Computed values

| Crystal | Space group | System | Functional | Remark | Result |
|---|---|---|---|---|---|
| SrLa3Te4 | Cmmm | - | r²SCAN+rVV10 | - | density 6.14 g/cm³; E_hull (compound itself excluded from the hull) 26 meV atom⁻¹; cohesive energy per atom 4.95 eV atom⁻¹; density of states at the Fermi level 0.56 per eV per atom |
| Cu2TcBr6 | R-3 | - | r2SCAN | - | mean atomic volume 26.7 Å3/atom |
| monoclinic indium niobate | - | - | r2SCAN | - | r2SCAN Boltzmann-transport lattice thermal conductivity κ_l along the best-conducting direction at room temperature 12.35 W m-1 K-1 |
| Sc2MgZn3 | P-3m1 | - | anisotropic Eliashberg theory in r²SCAN | - | anisotropic Migdal–Eliashberg critical temperature T_c (r²SCAN, SOC-corrected where applicable) 0.0 K |
| YSI | Pmmn | - | rev-vdW-DF2 | - | magnetic moment 0.00 μB/atom |
| Hf6PtC4 | Cmcm | - | Boltzmann equation in r²SCAN+rVV10 | without scattering by electrons; metallic, and in good metals electrons carry most of the heat; the lattice part leaves out scattering by electrons, so may be too high | ratio of κ_L in the most conductive direction to that in the least conductive at room temperature (Boltzmann transport, r²SCAN) 2.45; lattice thermal conductivity along the least conductive direction at room temperature (BTE, r2SCAN) 9.04 W m-1 K-1; average lattice thermal conductivity at room temperature (r2SCAN+rVV10) 14.9 W m-1 K-1 |
| Mg2RuSi2 | C2/m | - | r²SCAN+rVV10 | - | formation energy from the elements -0.36 eV atom⁻¹ |
| ScCrC2 | Pmmn | - | r2SCAN | - | mean atomic volume 10.3 Å3/atom |
| Y5AlTe4 | I4/m | - | G₀W₀@r²SCAN | - | inelastic lifetime τ of 2 eV electrons in the G0W0 approximation 5.1 fs; electron λ_inel (2 eV, G₀W₀) 1.6 nm; electron λ_inel (5 eV, G₀W₀) 0.57 nm |
| Ni3CuBe2 | P4/mmm | (110) surface, no spin | r²SCAN+rVV10 | - | workfunction 5.01 eV |
| SrGd2O4 | Pnma | - | Boltzmann equation in r²SCAN | without scattering by spins | lattice thermal conductivity anisotropy κ_max/κ_min at room temperature (r2SCAN) 2.44; minimum over directions of the r2SCAN lattice thermal conductivity (LTC) at room temperature 2.06 W m-1 K-1; average lattice thermal conductivity at room temperature from the Boltzmann transport equation with r2SCAN 3.08 W m-1 K-1 |
| TcAlSi | I4mm | - | r2SCAN | - | bulk modulus K 206 GPa |
| zinc-blende CdSe | F-43m | gap: G0W0, wavelength: 589, thickness: 50 | r²SCAN with independent particles and G0W0's gap, where absorption reaches 1 per μm | - | photon energy at α = 1 × 10⁴ cm⁻¹ 1.75 eV |
| RbMg4P3 | R-3m | - | perturbation theory (r²SCAN) | - | clamped-ion permittivity ε_∞ used for AMSET transport calculations 5.9 |
| Na2Ga2GeS6 | Fdd2 | - | r2SCAN | without LO-TO splitting | highest Γ-point phonon frequency 413 cm⁻¹ |
| TmYO3 | C2 | - | DD-r²SCANH | 4f levels left out | calculated E_gap 6.87 eV |
| TmCd2 | P6/mmm | - | r2SCAN | - | phonon-limited resistivity at room temperature along the most conductive direction (r2SCAN) 21.78 uOhm cm |
| BaLa2O2 | I4/mmm | - | PBEsol | - | formation energy from the elements -2.23 eV atom⁻¹ |
| Ca3ZnO4 | P63mc | - | r2SCAN | - | mean atomic volume 15.1 Å3/atom |
| NiZnSb | F-43m | - | r²SCAN, with a core hole | - | mean E_B(Ni 2p3/2) with the core hole included 852.68 eV; site-to-site spread in Ni 2p3/2 binding energy (max − min) 0.00 eV |
| Ca3SnSe4 | R-3m | temperature: 300 | r²SCAN+rVV10 | - | r2SCAN Boltzmann-transport lattice thermal conductivity κ_l along the best-conducting direction at room temperature 2.25 W m-1 K-1; directionally averaged lattice thermal conductivity κ_l at room temperature for a monoisotopic composition (Peierls–Boltzmann equation, r2SCAN) 2.17 W m-1 K-1; four-phonon scattering fraction for heat-carrying modes at room temperature from the Boltzmann transport equation with r2SCAN 16.8 %; mean free path above which phonons carry half of the heat at room temperature (Boltzmann transport, r²SCAN) 8.3 nm; a-axis lattice thermal conductivity at room temperature (r2SCAN, phonon BTE) 2.25 W m-1 K-1; b-axis lattice thermal conductivity at room temperature from the Boltzmann transport equation with r2SCAN 2.25 W m-1 K-1 |
| Ti4CO5 | C2/m | - | r2SCAN | - | electron mean free path–resistivity product λρ_0 25.2 10⁻¹⁶ Ω m²; ρλ figure of merit along the optimum axis 16.7 10⁻¹⁶ Ω m²; worst-axis ρλ product 46.1 10⁻¹⁶ Ω m²; charge-current spin polarization P_j (majority spin positive) 0.00 % |
| PtRhTe3 | R-3m | - | r²SCAN+D4 | - | formation energy from the elements -0.41 eV atom⁻¹ |
| zinc azide | P21/c | - | r²SCAN+rVV10 | - | G 12 GPa; modulus of elasticity in tension 33 GPa |
| Sr8P5I | I-4 | - | HSE06 | - | calculated smallest valence-to-conduction band separation at the same k-point 2.39 eV |
| Zr3GeO8 | I-42m | - | r²SCAN, without spin-orbit coupling, at 300 K | - | electron DOS mass 2.82 mₑ; hole DOS mass 4.11 mₑ |
| Y3PdAl3Si2 | P-62m | - | r2SCAN | - | magnetic moment 0.00 μB/atom |
| Ag2In2Te3S | C2 | temperature: 600, bands: hse06, carriers: electrons, doping: 19 | strained cells' levels (r²SCAN, without spin-orbit coupling) | - | electron deformation potential 5.0 eV |
| Ba2MgO3 | C2/c | - | HSE06 | - | mean atomic volume 17.6 Å3/atom |
| LaWO4Cl | Pnma | - | r2SCAN | - | magnetic moment 0.00 μB/atom |
| V5Ga2C3 | R-3m | - | linear response in r²SCAN | - | electron-phonon coupling parameter λ_el-ph 0.27 |
| Zr5Ge3 | P63/mcm | - | phonons alone in r²SCAN, at 300 K | - | conduction-electron mean free path at room temperature calculated with r2SCAN plus any correction for spin-orbit interaction 6.3 nm; phonon-limited electrical resistivity at room temperature (r2SCAN, including any spin-orbit correction) 44.06 uOhm cm |